When Sn$_2$TaMoS$_4$ [P-6m2, no. 187] is calculated with DFT (r2SCAN), the plasmonic figure of merit −ε′/ε″ at 633 nm is 0.00, the optical reflectivity at a wavelength of 633 nm is 38 % and the visible light transmission (VLT) at 10 nm film thickness is 39 %.